With DFT-HSE06, we obtain for yavapaiite-type BaGe(PO₄)₂ (#12) a formation energy of -2.46 eV atom⁻¹.
Calculations on BaRu2Ge2 (I4/mmm) with DFT-r2SCAN yield a volume of 21.3 Å^3/atom.
With DFT-PBE, we obtain for La₇Pt₈Bi₃ (#191) a formation energy of -1.07 eV atom⁻¹.
With r2SCAN+rVV10, we obtain for Sr₃P₂S₈ (#166) a volume of 23.1 Å^3/atom.
Calculations on LiLa3Sb2Te3 (P63/mcm) with DFT-PBE yield a volume of 29.0 Å^3/atom.
With DFT-HSE06, we obtain for Sr₂GdAlO₅ (#46) a calculated band gap of 5.58 eV.
Calculations on AgPbSeF (#129) with DFT-HSE06 yield a calculated band gap of 2.01 eV.
Calculations on C₅H₂N₃Cl (#1) with r2SCAN+D4 yield a calculated minimum direct energy gap of 3.44 eV.
Calculations on LiRh (#221) with DFT-r2SCAN yield a ρ of 7.58 g/cm^3, an atomization energy per atom of 3.44 eV atom⁻¹ and an electronic DOS g(EF) of 0.89 per eV per atom.
With r2SCAN with spin-orbit coupling in second variation, we obtain for Ba3MnSe5 (P63/m) a r2SCAN magnetic anisotropy constant K of -0.07 MJ/m³, an E_MAE/magnetic atom (r2SCAN) of -0.117 meV and an orbital contribution μL to the moment of the most magnetic atom in r²SCAN of 0.009 μ_B.
Calculations on Li₂GaAlSe₄ (#82) with HSEsol yield a calculated minimum direct energy gap of 3.58 eV, a ρ of 3.87 g/cm^3 and a formation energy with respect to competing phases of 1 meV atom⁻¹.
With DFT-PBE, we obtain for Tb₂Pd₂Pb (#127) (remark: 4f levels left out) a calculated band gap of 0.00 eV.